Computed values

Compound & Case & Theory & Remark & Result \\
\hline
α-cristobalite SiO$_2$(101) slab bearing 4.9 single silanols (≡Si-OH) per square nanometer of surface & band of the O-H stretch of weakly hydrogen-bonded OH bonded to Si (2 modes per cell) at the reacting site after the step O-SiMe3* + ZrCl4 → O-ZrCl3* + SiMe3Cl (earlier: SiMe3(NMe2) binds at O-H and loses NMe2 as HNMe2), simulation cell of 1.6 nm² & PBEsol & not checked against measurements; the product may have lower forms & out-of-plane IR intensity per cell 140 km/mol \\
(0001) face of beta-Si$_3$N$_4$ carrying 6.0 NH$_2$ sites and 6.0 NH sites per nm² & band of the rock of NH2 bonded to Si (mixed with the Si-N stretch of NH2 bonded to Si; motion of the slab's own bonds; the higher in wavenumber of 2 such; 5 modes per cell) at the reacting site before the step N-MoF5* + NH3 → N-MoF4(NH2)* + HF (earlier: MoF6 binds at N-H and loses F as HF; one surface proton had also moved), simulation cell of 1.5 nm² & PBEsol & not checked against measurements; rough, from few k-points & per-cell infrared absorption intensity summed over x and y in the surface plane 720 km/mol \\
OH/H-terminated Si(100)-(2×1) (one of each per dimer, all OH on the same side of the dimer row) & band of the Si-O stretch of OH bonded to Hf and Si (one mode per cell) at the reacting site before the step O-H* + O-HfCl3* → (O)2HfCl2* + HCl (earlier: HfCl4 binds at O-H and loses Cl as HCl), simulation cell of 1.2 nm² & PBEsol & not checked against measurements; rough, from few k-points & per-cell infrared absorption intensity summed over x and y in the surface plane 100 km/mol \\